Computed values

According to DD-RSH-CAM, 2H-WSe2 (P63/mmc) (+2.25% shear strain between [1-100] and [11-20]) has a median energy of the optical transitions of 4.814 eV.
According to LDA, KNiO6I (P312) (-1.2% uniaxial strain along [0001]) has a volume of 13.7 Å³ per atom.
At the PBEsol level, Fr$_3$KBr$_4$ (francium potassium bromide) (No. 65) (under uniaxial strain of -3% in the [010] direction) shows a mean electron mass of 0.33 electron masses.
At the PBEsol level, MnN$_2$Se$_2$ (No. 164) shows a density of states within about 0.2 eV of the Fermi level of 0.235 states/eV per atom, a spin polarisation near the Fermi level of -49.72 % and a largest spin moment on one atom of 2.960 μB.
At the r2SCAN level, InScN$_2$ (indium scandium nitride) (No. 26) (same cell size and shape as InGaN$_2$) shows a transverse speed of sound in a polycrystal of 2.435 km/s and an elastic Debye temperature of 346.8 K.
According to PBEsol, Ba$_2$SnGeO$_6$ (No. 123) (+2.4% (001) biaxial strain) has a strain normal to the (001) plane of -1.442 %.
According to GW (G0W0@HSE06), BiSbO$_2$Se (No. 65) has a calculated band gap of 0.55 eV.
At the rev-vdW-DF2 level, H$_3$Te$_2$ (No. 1) (remark: without LO-TO splitting) shows a top optical phonon of 1937 cm⁻¹.
According to r²SCAN+D3(BJ), HgN$_3$ (mercury nitride) (No. 14) has a hole mass (harmonic mean over directions) of 0.770 m_e.
According to LMBJ, AgBC4As4 (P-43m) has a mean electron mass of 2.08 electron masses.
At the r2SCAN level, the Mg-Fe-Rh-Al compound MgFeRh$_4$Al$_2$ (No. 123) shows a lattice constant a of 4.241 Å, a lattice constant c of 6.009 Å, a density of 8.383 g/cm³ and a mean distance to the nearest neighbour of 2.588 Å.
According to AM05, the Cd-Ta-Ni compound CdTaNi$_2$ (No. 123) has a density of states within about 0.2 eV of the Fermi level of 0.507 states/eV per atom and a mean Fermi velocity of 3.996 10⁵ m/s.